{"compound": "the reaction CH3OH* + Cl* → CH3O* + HCl* on Mo(110)", "method": "harmonic transition-state theory on r2SCAN+rVV10//rev-vdW-DF2", "remark": "the same calculation in rev-vdW-DF2 missed its lab check on barriers; probably too high; no saddle, and the path may rise further", "log10 of the forward rate constant in s⁻¹ (200 °C, per site at unit coverages)": 0.4, "log10 of the forward rate constant in s⁻¹ (300 °C, per site at unit coverages)": 2.8, "log10 of the forward rate constant in s⁻¹ (400 °C, per site at unit coverages)": 4.4, "log10 of the backward rate constant in s⁻¹ (300 °C, per site at unit coverages)": 9.7}
{"compound": "hydrogen abstraction from NH₃* by hfac* yielding NH₂* and Hhfac* on the (111) face of iridium", "system": "Hhfac: hexafluoroacetylacetone (enol), hfac: hexafluoroacetylacetonate", "method": "harmonic transition-state theory on r2SCAN+rVV10//rev-vdW-DF2", "remark": "the same calculation in rev-vdW-DF2 missed its lab check on barriers; a lower minimum lies just before the saddle", "log10 of the forward rate constant in s⁻¹ (200 °C, per site at unit coverages)": 3.9, "log10 of the forward rate constant in s⁻¹ (300 °C, per site at unit coverages)": 5.3, "log10 of the forward rate constant in s⁻¹ (400 °C, per site at unit coverages)": 6.3}
{"compound": "elementary step (CH₃)₃CNH* + * → (CH₃)₃CN* + H* on TaSi₂(101̄2) with Si termination", "method": "harmonic transition-state theory on RPBE//rev-vdW-DF2", "log10 of the forward rate constant in s⁻¹ (200 °C)": 2.1, "log10 of the forward rate constant in s⁻¹ (300 °C)": 4.1, "log10 of the forward rate constant in s⁻¹ (400 °C)": 5.5, "log10 of the backward rate constant in s⁻¹ (300 °C, per site at unit coverages)": 6.7}
{"compound": "reaction AlH(Cp)* → Al(Cp)* + H* on Al-terminated θ-CuAl2(001)", "method": "harmonic transition-state theory on r2SCAN+rVV10//rev-vdW-DF2", "remark": "the same calculation in rev-vdW-DF2 missed its lab check on barriers", "log10 of the forward rate constant in s⁻¹ (200 °C)": 8.7, "log10 of the forward rate constant in s⁻¹ (300 °C)": 9.4, "log10 of the forward rate constant in s⁻¹ (400 °C)": 9.9, "log10 of the backward rate constant in s⁻¹ (300 °C, per site at unit coverages)": 11.7}
{"compound": "the reaction CH2CHCHCH2* → CH2CHCHCH* + H* on Si-terminated tetragonal MoSi2(112)", "method": "harmonic transition-state theory on r2SCAN+rVV10//rev-vdW-DF2", "remark": "the same calculation in rev-vdW-DF2 missed its lab check on barriers", "log10 of the forward rate constant in s⁻¹ (200 °C)": -2.2, "log10 of the forward rate constant in s⁻¹ (300 °C)": 0.4, "log10 of the forward rate constant in s⁻¹ (400 °C)": 2.3, "log10 of the backward rate constant in s⁻¹ (300 °C, per site at unit coverages)": 1.2, "log10 of the reaction probability per collision from the gas (300 °C)": 0.0}
{"compound": "loss of one H atom from adsorbed CH₂C(CH₂)CHO to the Ru(101̄1) surface, leaving CH₂C(CH₂)CO* and H*", "method": "harmonic transition-state theory on RPBE//rev-vdW-DF2", "log10 of the forward rate constant in s⁻¹ (200 °C)": 9.0, "log10 of the forward rate constant in s⁻¹ (300 °C)": 9.7, "log10 of the forward rate constant in s⁻¹ (400 °C)": 10.2, "log10 of the backward rate constant in s⁻¹ (300 °C, per site at unit coverages)": 7.6}
{"compound": "elementary step SiClF₂* + * → SiF₂* + Cl* on NbSi₂(101̄2) with Si termination", "method": "harmonic transition-state theory on optB88-vdW//rev-vdW-DF2", "remark": "the same calculation in rev-vdW-DF2 missed its lab check on barriers", "log10 of the forward rate constant in s⁻¹ (200 °C)": 10.5, "log10 of the forward rate constant in s⁻¹ (300 °C)": 10.9, "log10 of the forward rate constant in s⁻¹ (400 °C)": 11.1, "log10 of the backward rate constant in s⁻¹ (300 °C, per site at unit coverages)": 8.5}
{"compound": "reaction HCl* → Cl* + H* on Si-terminated TiSi(210) (axes b < c < a)", "method": "harmonic transition-state theory on optB88-vdW//rev-vdW-DF2", "remark": "the same calculation in rev-vdW-DF2 missed its lab check on barriers; the saddle is mainly another motion than the bond's breaking", "log10 of the forward rate constant in s⁻¹ (200 °C)": 12.8, "log10 of the forward rate constant in s⁻¹ (300 °C)": 12.8, "log10 of the forward rate constant in s⁻¹ (400 °C)": 12.8, "log10 of the backward rate constant in s⁻¹ (300 °C, per site at unit coverages)": 2.2, "log10 of the reaction probability per collision from the gas (300 °C)": 0.0}
{"compound": "reaction ring-C6* → chain-C6* on Ni/Si-terminated NiSi(111)", "system": "chain-C6: a chain of bare carbon atoms, ring-C6: a ring of bare carbon atoms", "method": "harmonic transition-state theory on r2SCAN+rVV10//rev-vdW-DF2", "remark": "the same calculation in rev-vdW-DF2 missed its lab check on barriers; the surface itself rearranges", "log10 of the forward rate constant in s⁻¹ (200 °C)": -8.1, "log10 of the forward rate constant in s⁻¹ (300 °C)": -4.2, "log10 of the forward rate constant in s⁻¹ (400 °C)": -1.4, "log10 of the backward rate constant in s⁻¹ (300 °C)": 0.9}
{"compound": "CH₃CH₂C* → CH₃CHC* + H* on the Mo/N-terminated β-Mo₂N(001) surface", "method": "harmonic transition-state theory on r2SCAN+rVV10//rev-vdW-DF2", "remark": "the same calculation in rev-vdW-DF2 missed its lab check on barriers", "log10 of the forward rate constant in s⁻¹ (200 °C)": 10.2, "log10 of the forward rate constant in s⁻¹ (300 °C)": 10.7, "log10 of the forward rate constant in s⁻¹ (400 °C)": 11.1, "log10 of the backward rate constant in s⁻¹ (300 °C, per site at unit coverages)": 7.9}
{"compound": "CHNH₂(ads) → CNH₂(ads) + H(ads) on Al₃Sc(111) with mixed Al/Sc termination", "method": "harmonic transition-state theory on rev-vdW-DF2", "remark": "this method missed its lab check on barriers", "log10 of the forward rate constant in s⁻¹ (200 °C)": 1.4, "log10 of the forward rate constant in s⁻¹ (300 °C)": 3.6, "log10 of the forward rate constant in s⁻¹ (400 °C)": 5.1, "log10 of the backward rate constant in s⁻¹ (300 °C, per site at unit coverages)": 6.7}
{"compound": "scission of a ring bond in cyclo[CCH(O)CH₂CH₂CCHCHCH]*, yielding CCHCHCHCCH₂CH₂CHO*, on Rh(111)", "method": "harmonic transition-state theory on optB88-vdW//rev-vdW-DF2", "remark": "the same calculation in rev-vdW-DF2 missed its lab check on barriers", "log10 of the forward rate constant in s⁻¹ (200 °C)": 5.7, "log10 of the forward rate constant in s⁻¹ (300 °C)": 7.1, "log10 of the forward rate constant in s⁻¹ (400 °C)": 8.1, "log10 of the backward rate constant in s⁻¹ (300 °C)": 6.2}
{"compound": "elementary step CH₃CCH* + * → CH₂CCH* + H* on CoSi₂(111) with Si termination", "method": "harmonic transition-state theory on RPBE//rev-vdW-DF2", "log10 of the forward rate constant in s⁻¹ (200 °C)": -2.5, "log10 of the forward rate constant in s⁻¹ (300 °C)": 0.2, "log10 of the forward rate constant in s⁻¹ (400 °C)": 2.1, "log10 of the backward rate constant in s⁻¹ (300 °C, per site at unit coverages)": 6.2, "log10 of the reaction probability per collision from the gas (300 °C)": -5.1}
{"compound": "formation of TiCl* and an adsorbed chlorine atom from TiCl₂* on silicon-terminated C49-type TiSi₂(021) (Miller indices for a < c < b)", "method": "harmonic transition-state theory on RPBE//rev-vdW-DF2", "log10 of the forward rate constant in s⁻¹ (200 °C)": 12.5, "log10 of the forward rate constant in s⁻¹ (300 °C)": 12.6, "log10 of the forward rate constant in s⁻¹ (400 °C)": 12.6, "log10 of the backward rate constant in s⁻¹ (300 °C, per site at unit coverages)": 9.6}
{"compound": "surface reaction Al(CH₃CH(CH₂)CH₃)3Cl(ads) → Al(CH₃CH(CH₂)CH₃)2Cl(ads) + CH₃CH(CH₂)CH₃(ads) on NiAl(110) with mixed Al/Ni termination", "method": "harmonic transition-state theory on r2SCAN+rVV10//rev-vdW-DF2", "remark": "the same calculation in rev-vdW-DF2 missed its lab check on barriers; only an estimate, as no saddle converged", "log10 of the forward rate constant in s⁻¹ (200 °C)": 9.2, "log10 of the forward rate constant in s⁻¹ (300 °C)": 9.8, "log10 of the forward rate constant in s⁻¹ (400 °C)": 10.2, "log10 of the backward rate constant in s⁻¹ (300 °C, per site at unit coverages)": 2.8}
{"compound": "CH₂CHCH₂* → CH₂CHCH* + H* step on the Si-terminated PtSi(011) slab (axes b < a < c)", "method": "harmonic transition-state theory on r2SCAN+rVV10//rev-vdW-DF2", "remark": "the same calculation in rev-vdW-DF2 missed its lab check on barriers", "log10 of the forward rate constant in s⁻¹ (200 °C)": 2.3, "log10 of the forward rate constant in s⁻¹ (300 °C)": 4.2, "log10 of the forward rate constant in s⁻¹ (400 °C)": 5.6, "log10 of the backward rate constant in s⁻¹ (300 °C, per site at unit coverages)": -1.3}
{"compound": "the reaction cyclo[C(CH2CH3)(SiH3)CHCHCHCH]* → (EtCp)* + SiH3* on Ru/Si-terminated CsCl-type RuSi(110)", "method": "harmonic transition-state theory on optB88-vdW//rev-vdW-DF2", "remark": "the same calculation in rev-vdW-DF2 missed its lab check on barriers; it probably has a faster way to split", "log10 of the forward rate constant in s⁻¹ (200 °C)": 3.4, "log10 of the forward rate constant in s⁻¹ (300 °C)": 5.4, "log10 of the forward rate constant in s⁻¹ (400 °C)": 6.8, "log10 of the backward rate constant in s⁻¹ (300 °C, per site at unit coverages)": 3.9, "log10 of the reaction probability per collision from the gas (300 °C)": 0.0}
{"compound": "W(110) surface reaction step WOCl₄(s) + AlH₂(s) → WOCl₃(s) + AlH₂Cl(s), with (s) denoting an adsorbed surface species", "method": "harmonic transition-state theory on rev-vdW-DF2", "remark": "this method missed its lab check on barriers; close to its periodic image, so may depend on the cell's size; the barrier may be far too high, as the path may not begin at the reactant's lowest pose; only an estimate, as no saddle converged", "log10 of the forward rate constant in s⁻¹ (200 °C, per site at unit coverages)": 6.4, "log10 of the forward rate constant in s⁻¹ (300 °C, per site at unit coverages)": 7.7, "log10 of the forward rate constant in s⁻¹ (400 °C, per site at unit coverages)": 8.5, "log10 of the backward rate constant in s⁻¹ (300 °C, per site at unit coverages)": -3.3}
{"compound": "CNH(ads) → CN(ads) + H(ads) on CoAl(110) with mixed Al/Co termination", "method": "harmonic transition-state theory on r2SCAN+rVV10//rev-vdW-DF2", "remark": "the same calculation in rev-vdW-DF2 missed its lab check on barriers; the slab's lower magnetic state isn't used", "log10 of the forward rate constant in s⁻¹ (200 °C)": 7.5, "log10 of the forward rate constant in s⁻¹ (300 °C)": 8.5, "log10 of the forward rate constant in s⁻¹ (400 °C)": 9.3, "log10 of the backward rate constant in s⁻¹ (300 °C, per site at unit coverages)": 3.0}
{"compound": "surface reaction Zn(C₂H₅)(ads) + H(ads) → Zn(ads) + C₂H₆(ads) on Ni(111)", "method": "harmonic transition-state theory on RPBE//rev-vdW-DF2", "log10 of the forward rate constant in s⁻¹ (200 °C, per site at unit coverages)": -3.7, "log10 of the forward rate constant in s⁻¹ (300 °C, per site at unit coverages)": -0.8, "log10 of the forward rate constant in s⁻¹ (400 °C, per site at unit coverages)": 1.3, "log10 of the backward rate constant in s⁻¹ (300 °C, per site at unit coverages)": -1.0}
{"compound": "Ti(NH)Cl₃* + H* -> Ti(NH)Cl₂* + HCl* on N/Ti-terminated TiN (100)", "method": "harmonic transition-state theory on RPBE//rev-vdW-DF2", "remark": "only an estimate, as no saddle converged; a reactant or product has no intact minimum", "log10 of the forward rate constant in s⁻¹ (200 °C, per site at unit coverages)": -13.1, "log10 of the forward rate constant in s⁻¹ (300 °C, per site at unit coverages)": -8.3, "log10 of the forward rate constant in s⁻¹ (400 °C, per site at unit coverages)": -4.8}
{"compound": "the reaction Co(EtCp)* → Co* + (EtCp)* on Co(0001)", "method": "harmonic transition-state theory on RPBE//rev-vdW-DF2", "remark": "the saddle has no imaginary mode on a rigid slab", "log10 of the forward rate constant in s⁻¹ (200 °C)": -1.6, "log10 of the forward rate constant in s⁻¹ (300 °C)": 0.8, "log10 of the forward rate constant in s⁻¹ (400 °C)": 2.5, "log10 of the backward rate constant in s⁻¹ (300 °C, per site at unit coverages)": 7.1}
{"compound": "acac(ads) + HCOOH(ads) → Hacac(ads) + HCOO(ads) on Cu(111)", "system": "Hacac: acetylacetone (enol), acac: acetylacetonate", "method": "harmonic transition-state theory on optB88-vdW//rev-vdW-DF2", "remark": "the same calculation in rev-vdW-DF2 missed its lab check on barriers; no saddle, as the path falls straight to the products", "log10 of the forward rate constant in s⁻¹ (200 °C, per site at unit coverages)": 13.0, "log10 of the forward rate constant in s⁻¹ (300 °C, per site at unit coverages)": 13.1, "log10 of the forward rate constant in s⁻¹ (400 °C, per site at unit coverages)": 12.8, "log10 of the backward rate constant in s⁻¹ (300 °C, per site at unit coverages)": 9.0}
{"compound": "the reaction NH3* + F* → NH2* + HF* on Al-terminated Al3Ti(110)", "method": "harmonic transition-state theory on rev-vdW-DF2", "remark": "this method missed its lab check on barriers; a lower minimum lies just before the saddle", "log10 of the forward rate constant in s⁻¹ (200 °C, per site at unit coverages)": -2.3, "log10 of the forward rate constant in s⁻¹ (300 °C, per site at unit coverages)": 0.3, "log10 of the forward rate constant in s⁻¹ (400 °C, per site at unit coverages)": 2.1}
{"compound": "Ir(CH₂CHCH₂)* + H* → Ir* + CH₃CHCH₂* on the Si-terminated IrSi(011) surface (lattice parameters b < a < c)", "method": "harmonic transition-state theory on r2SCAN+rVV10//rev-vdW-DF2", "remark": "the same calculation in rev-vdW-DF2 missed its lab check on barriers; the saddle is only one stage's, and another may be higher; the barrier may be far too high, as the path may not begin at the reactant's lowest pose; DFT didn't follow the whole path", "log10 of the forward rate constant in s⁻¹ (200 °C, per site at unit coverages)": -10.0, "log10 of the forward rate constant in s⁻¹ (300 °C, per site at unit coverages)": -5.9, "log10 of the forward rate constant in s⁻¹ (400 °C, per site at unit coverages)": -3.1, "log10 of the backward rate constant in s⁻¹ (300 °C, per site at unit coverages)": 5.1}
{"compound": "ligand dissociation Al(N(CH₃)₂)2F(ad) → Al(N(CH₃)₂)F(ad) + N(CH₃)₂(ad) on Al₃Ta(110) (Al-terminated)", "method": "harmonic transition-state theory on rev-vdW-DF2", "remark": "this method missed its lab check on barriers", "log10 of the forward rate constant in s⁻¹ (200 °C)": 2.9, "log10 of the forward rate constant in s⁻¹ (300 °C)": 4.7, "log10 of the forward rate constant in s⁻¹ (400 °C)": 6.0, "log10 of the backward rate constant in s⁻¹ (300 °C, per site at unit coverages)": 7.7, "log10 of the reaction probability per collision from the gas (300 °C)": 0.0}